DFT (PBEsol) gives Na2MgZrSeS3 (Pm, monoclinic) a conduction-band effective mass of 0.46 mₑ.
HSE06 hybrid DFT predicts that K2TlPO4 (Imm2) (-1.5% biaxial strain in the (001) plane) has a calculated direct band gap of 5.027 eV, a strain energy of 2.200 meV/atom and an avg. in-plane stress (+ = tension) of -1.176 GPa.
OFR2 predicts that Ag2SbF8 (C2/m) has a density of states N(E) averaged over approximately E_F ± 0.4 eV of 0.268 states/eV per atom.
DFT (PBEsol) predicts that MnAu9Cu2 (P4/mmm) (at 15 GPa) has a volume of 15 Å^3/atom.
r2SCAN meta-GGA gives LiLaNiSi (F-43m) an E_f of -0.4 eV per atom.
DFT (PBEsol) predicts that Ta4Mo3 (I4/mmm, tetragonal) (remark: without LO-TO splitting) has a maximum zone-center phonon frequency (no LO-TO splitting) of 245 1/cm.
PET-OMat-S (machine-learned potential) gives Ti5V2 (R-3m) a frequency of the lowest Γ-point optical mode (negative values denote imaginary frequencies) of 64.71 1/cm.
HSE06+D3 predicts that C18H4Cl4Sb4S4 (P-1, triclinic) (remark: doubtful: it relaxed to a cell whose proportions differ from the given one's by over 8%) has a calculated direct band gap of 1.647 eV.
DFT (PBEsol) predicts that Ru2P2SeS (P-1, triclinic) (ordered P-1 structure with 64% unlike-atom pairs) has an E_f of -0.6 eV per atom.
HISS gives RhCo6Pt (P-6m2, hexagonal) a net magnetic moment μ of 1.7 μB/atom.
AM05 predicts that CoRu5Sn6 (C2/m, monoclinic) (remark: doubtful: it includes the strain energy of another functional's geometry) has an E_f of 0.0 eV per atom.
SevenNet-0 (machine-learned potential) predicts that Pt2Zr2O (P4/mmm) has a Voigt–Reuss–Hill shear modulus of 107.3 GPa, a polycrystalline Young's modulus (Hill) of 286.0 GPa, a second-order elastic constant C11 of 429.2 GPa, a second-order elastic constant C12 of 245.4 GPa, a second-order elastic constant C13 of 118.8 GPa and a second-order elastic constant C33 of 778.5 GPa.